Formula; Functional; Remark; Result
decomposition of surface-bound Mo((CH₃)₃CN) to adsorbed Mo and adsorbed (CH₃)₃CN on molybdenum (110); r2SCAN+rVV10//rev-vdW-DF2; "the same calculation in rev-vdW-DF2 missed its lab check; a bond is so stretched that an adsorbate may be little more than its pieces; a ligand is bound by another atom than usual; the saddle has no imaginary mode on a rigid slab; the barrier may be far too high, as the path may not begin at the reactant's lowest pose"; activation barrier relative to the adsorbed reactant 0.57 eV
the reaction PH3* → PH2* + H* on Ru(0001); RPBE//rev-vdW-DF2; the saddle is mainly another motion than the bond's breaking; "activation barrier relative to the adsorbed reactant 0.10 eV; apparent activation energy relative to the gas-phase reactant -0.96 eV"
CHOH* → CH* + OH* on Si-terminated C54-TiSi₂(111); r2SCAN+rVV10//rev-vdW-DF2; the same calculation in rev-vdW-DF2 missed its lab check; activation barrier relative to the adsorbed reactant 0.42 eV
the reaction CCCHCCF2* → CCCHCCF* + F* on Al-terminated θ-CuAl2(001); r2SCAN+rVV10//rev-vdW-DF2; the same calculation in rev-vdW-DF2 missed its lab check; activation barrier relative to the adsorbed reactant 0.33 eV